DFT results

Within optB88-vdW//rev-vdW-DF2, the elementary step MoO2Cl2* + SiI3* → MoO2Cl* + SiClI3* on Si-terminated Mo5Si3(110) (remark: the same calculation in rev-vdW-DF2 missed its lab check; close to its periodic image, so may depend on the cell's size; the barrier may be far too high, as the top wasn't joined to the reactant; no saddle, as the path falls straight to the products) is found to have an E_a along the proposed path (from separately adsorbed reactants) of 0.34 eV.